Calculated properties

Formula & Space group & Method & Result \\
\hline
YbNi & #62 & r2SCAN meta-GGA & partial DOS of Yb 5d states at EF per eV and Yb atom 0.31; partial DOS of Yb 4f states at EF per eV and Yb atom 3.26; partial DOS of Ni 3d states at EF per eV and Ni atom 0.42 \\
BaPd5Si3 & Cmcm & r2SCAN meta-GGA & partial DOS of Ba 5d states at EF per eV and Ba atom 0.37; partial DOS of Pd 4d states at EF per eV and Pd atom 0.22; partial DOS of Si 3p states at EF per eV and Si atom 0.44 \\